Computed values

[DFT-r2SCAN] Ba8Ca3Nb5O24 (I4/mmm): hyperbolic window width ΔE = 0.00 eV, C* = 3, L* value = 43, a* value = -1, b* color value (+ yellow, − blue) = -3, lowest plasma energy Ep over electric-field directions = 0.29 eV
[r2SCAN+rVV10] Y3Bi2Te (P-3m1): hyperbolic window width ΔE = 0.00 eV, C* = 3, L* value = 68, a* value = -3, b* color value (+ yellow, − blue) = 0.0, lowest plasma energy Ep over electric-field directions = 3.34 eV
[DFT-r2SCAN] Ca2Al3Sn (R-3m): hyperbolic window width ΔE = 0.00 eV, C* = 3, L* value = 80.8, a* value = 2, b* color value (+ yellow, − blue) = 3, lowest plasma energy Ep over electric-field directions = 5.01 eV
[DFT-r2SCAN] Zr2Fe3Ge (P63/mmc): hyperbolic window width ΔE = 0.00 eV, C* = 4, L* value = 80, a* value = 2, b* color value (+ yellow, − blue) = 3, lowest plasma energy Ep over electric-field directions = 2.41 eV
[DFT-r2SCAN] Nb4SiC2 (Cmcm): hyperbolic window width ΔE = 0.00 eV, C* = 6, L* value = 80, a* value = 1, b* color value (+ yellow, − blue) = 6, lowest plasma energy Ep over electric-field directions = 2.78 eV
[DFT-r2SCAN] Zr10C9 (C2/c): hyperbolic window width ΔE = 0.00 eV, C* = 3, L* value = 72, a* value = 0.00, b* color value (+ yellow, − blue) = 3, lowest plasma energy Ep over electric-field directions = 2.05 eV
[DFT-r2SCAN] PrPd2Au4 (I4/mmm): hyperbolic window width ΔE = 0.00 eV, C* = 4, L* value = 78, a* value = 3, b* color value (+ yellow, − blue) = 2, lowest plasma energy Ep over electric-field directions = 3.42 eV
[DFT-r2SCAN] Mg4Pt2GaGe (P-6m2): hyperbolic window width ΔE = 0.31 eV, C* = 6, L* value = 78, a* value = 2, b* color value (+ yellow, − blue) = 5, lowest plasma energy Ep over electric-field directions = 1.10 eV